BaAsF (space group Cmcm); GGA-PBEsol; atomic volume 23.2 Å^3/atom
Sc2Se, thin (100)-oriented layer, ~7 Å thick, outermost Sc replaced by In; HSEsol (remark: doubtful); work function Φ 4.48 eV
NaCrSe2 (space group P-3m1), Co atom occupying a Cr lattice site (Co(Cr)), 1/9 substitution; SCAN+rVV10 (remark: doubtful: it includes the strain energy of another functional's geometry); energy of substitution 1.56 eV
low cristobalite (SiO2), Fe atom occupying a Si lattice site (Fe(Si)), Fe doping level: 12.5%; PBEsol+SOC; total magnetization of the cell 3.998 μB; maximum local spin moment 3.048 μB; maximum absolute local orbital moment 0.008 μB
Y2PtGa8 (space group P4/mmm), neutral Ga vacancy (site 2 of 3), 33-atom cell; GGA-PBEsol; D(E) averaged from about 0.4 eV below to about 0.4 eV above EF 0.342 states/eV per atom
Ba2CuO2F2 (space group I4/mmm), neutral Ba monovacancy (V(Ba)), 35-atom host supercell, chemical potentials taken from the elemental phases; HSE (remark: doubtful: it includes the strain energy of another functional's geometry); defect formation energy 6.41 eV
Sc6IrSb2 (space group P-62m), (10-10) surface, t_film = 6.6 Å; HSE; computed electronic band gap 0.00 eV
B1 MgSe, Ni atom occupying a Mg lattice site (Ni(Mg)), 1/27 substitution; r²SCAN; computed widest DOS gap near the Fermi level EF 1.422 eV; computed E_gap (HOMO-LUMO) 1.422 eV [lab value: undoped MgSe (zinc blende, F-43m): band gap 4.05 eV (300 K)]
Zr2Pd3Te10 (space group P-1), neutral Pd-on-Te antisite defect (Pd(Te)) (site 1 of 5), cell size N_atoms = 30; MS-B86bl; D(E) averaged from about 0.4 eV below to about 0.4 eV above EF 0.421 states/eV per atom
Hg3Zn2Se2Te3 (space group Cm), (010) surface, t_film = 4.3 Å; r²SCAN; computed electronic band gap 1.93 eV
Hf3ZrTi4As4 (space group Amm2); r²SCAN; D(E) averaged from about 0.4 eV below to about 0.4 eV above EF 0.522 states/eV per atom; G_Hill 76.52 GPa; aggregate Young's modulus Y (VRH) 196.2 GPa; mixing energy relative to ZrTiAs and HfTiAs in the I4/mmm structure 0.736 meV/atom; Poisson's ratio (Hill) 0.282; longitudinal wave velocity of the polycrystalline aggregate 5.316 km s⁻¹
NaBa2Ta3O9 (space group P-3m1), neutral Ta monovacancy (V(Ta)) (site 1 of 2), cell size N_atoms = 30; rMGGAC; D(E) averaged from about 0.4 eV below to about 0.4 eV above EF 0.405 states/eV per atom